Compound	Space group	Theory	Lowest optical phonon at the zone centre (negative if imaginary) [cm⁻¹]
BaAgSi	P63/mmc	BLYP	55.11
Pd$_{5}$Cu	P4/mmm	EAM (force field)	68.16